PET-OMat-S (machine-learned potential) predicts that Hf4Ni in I4/mmm has a bulk modulus of 106 GPa.
DFT (PBEsol) gives Ti2Pd2SiGe in P21/m (2 + 2 superlattice) a bulk modulus of 176 GPa.
PET-OMat-S (machine-learned potential) gives TiCrMo2C2N2 in P3m1 (1/1 SL) a bulk modulus of 318 GPa.
When HgSe (F-43m) is measured, the bulk modulus is 48.3 GPa. DFT (PBEsol) gives zinc-blende HgSe in F-43m a bulk modulus of 51 GPa.
MACE-MPA-0 (machine-learned potential) gives Hf2Ti2PdCu in Cmmm (1/1 SL) a bulk modulus of 121 GPa.
PET-OMat-S (machine-learned potential) gives CoNiFeCu in Pmm2 (1 + 1 superlattice) a bulk modulus of 165 GPa.
PET-OMat-S (machine-learned potential) gives Ir3PtCoNi in Pm (1/1 SL) a bulk modulus of 263 GPa.
rVV10 predicts that 1T-PdSe2 has a bulk modulus of 61 GPa.
DFT (PBEsol) predicts that YNi2In in Pmma has a bulk modulus of 103 GPa.
PET-MAD-S 1.6 (machine-learned potential) predicts that Ba2Ga6SiGe in Aem2 (2/2 SL) has a bulk modulus of 51 GPa.
PET-OMat-S (machine-learned potential) predicts that Zn2Si in Fm-3m has a bulk modulus of 69 GPa.
PET-OMat-S (machine-learned potential) gives TaCoNiAl in F-43m (1/1 SL) a bulk modulus of 196 GPa.